NiAs-type NiTe by LAK → density of states within about 0.2 eV of the Fermi level 0.645 states/eV per atom, mean Fermi velocity 4.667 10⁵ m/s
trigonal SnGe7Si4 (P3m1), (0001) plane strained biaxially by +2% by LDA → energy relative to the unstrained cell 9.656 meV/atom, mean in-plane stress, positive in tension 3.437 GPa
tetragonal TaGaBa2O6 (P4/mmm) by r²SCAN (remark: doubtful) → electron effective mass 0.46 m_e
Föppl-structure LiO, uniaxial strain ∥ [11-20]: +1.6% by GGA-PBEsol → energy relative to the unstrained cell 0.936 meV/atom, uniaxial stress, positive in tension 2.264 GPa